DFT results

[PBEsol] TiHf3N4 (I4/mmm): shear modulus μ = 174 GPa, Young's modulus E = 434 GPa
[r2SCAN+U] Rh15FeO24 (Pc): maximum on-site magnetic moment = 3.88 μB, saturation magnetization = 0.00 T, energy advantage of parallel spin alignment over the best alternative arrangement = -43 meV per magnetic atom
[r2SCAN] TaTiO4 (Pmn2_1): shear modulus μ = 95 GPa, Young's modulus E = 244 GPa
[PBEsol] Ru7Th4As6 (Im-3m): average volume per atom = 17.6 Å^3/atom
[r2SCAN] Bi2YBa4SbO12 (P4/mmm): average volume per atom = 15.8 Å^3/atom
[the bands' velocities (r2SCAN, with PBEsol's spin-orbit correction)] HfZr3N4 (Pm-3m), spin-orbit: if heavy: r2SCAN plasma energy including any spin-orbit correction = 8.84 eV
[r2SCAN] CoFeB (P4/mbm): average volume per atom = 8.9 Å^3/atom
[r2SCAN] In2AgLa3Se8 (Pmc2_1): crystallographic density Dx = 6.22 g/cc, energy above the convex hull of competing phases = 63 meV/atom, cohesive energy = 4.31 eV atom⁻¹
[r2SCAN] Mo2Rb2O7(11-20) surface (P-3m1) (remark: perhaps lowered by a distortion): surface energy per unit area = 0.17 J m⁻²
[r2SCAN] Ga2Ru2LaB (P4/mmm), spin-orbit: if heavy: ρph(300 K) along the best-conducting direction (r2SCAN, SOC-corrected where applicable) = 26.58 uOhm cm, resistivity anisotropy ρ_max/ρ_min (r2SCAN, with any spin-orbit correction) = 1.00, phonon-limited resistivity at 77 K from the Ziman formula (r2SCAN, including any spin-orbit correction) = 3.95 uOhm cm, phonon-limited TCR at 300 K (r2SCAN, including any SOC correction) = 0.368 % per K, Drude relaxation time at 300 K (r2SCAN, with any spin-orbit correction) = 25.1 fs, r2SCAN plasma energy including any spin-orbit correction = 2.71 eV
[r2SCAN+rVV10] Hf4SbN4Br2 (R-3m): formation enthalpy = -1.75 eV atom⁻¹
[r2SCANh] Ti7La4Pb4O24 (P1): net magnetization = 0.00 μB/atom